cobalt(II) orthoborate (Co3(BO3)2) (space group R3c, No. 161); DFT (r2SCAN); formation energy from the elements: -1.75 eV atom⁻¹
Rb2CuCrCl6 (space group Fm-3m, No. 225); DFT-PBE; formation energy from the elements: -1.35 eV atom⁻¹